DFT results

Ti2Sn (space group P63/mmc), Fe substituting for Sn, 1 in 12 | r2SCAN | lattice parameter along the a axis 4.698 Å | lattice constant c 5.638 Å | avg. dopant–NN distance (11 neighbors) 2.762 Å | change in cell volume per atom -1.016 %
Ti6ZnTe2 (space group P-62m, #189) | r2SCAN | lattice parameter along the a axis 7.077 Å | lattice constant c 3.720 Å
ordered CaPd2P0.5As1.5 (space group P-4m2, #115) | r2SCAN | lattice parameter along the a axis 4.335 Å | lattice constant c 9.950 Å
MnAl6 (space group Cmcm, #63), Ni_Al defect (site 1 of 3), 1 in 24 | r2SCAN | lattice parameter along the a axis 7.464 Å | b-axis length 6.388 Å | lattice constant c 8.664 Å | avg. dopant–NN distance (11 neighbors) 2.629 Å | change in cell volume per atom -1.283 %
BaPd2S4 (space group P2_1/m, #11) | r2SCAN | lattice parameter along the a axis 6.751 Å | b-axis length 6.819 Å | lattice constant c 7.272 Å
CeNi2P2 (space group I4/mmm, #139) | PBEsol | lattice parameter along the a axis 3.885 Å | lattice constant c 9.356 Å | mass per unit volume 7.513 g/cm^3 | mean nearest-neighbour (NN) spacing 2.410 Å | minimum distance between any two atoms 2.266 Å
PdTe2 (space group Pa-3), Bi substituting for Te, 1 in 16 | r2SCAN | lattice parameter along the a axis 6.665 Å | avg. dopant–NN distance (4 neighbors) 2.857 Å | change in cell volume per atom 0.538 %
β-W-type Nb3In, W_In defect, 1 in 8 | r2SCAN | lattice parameter along the a axis 5.294 Å | avg. dopant–NN distance (12 neighbors) 2.904 Å | change in cell volume per atom -0.695 %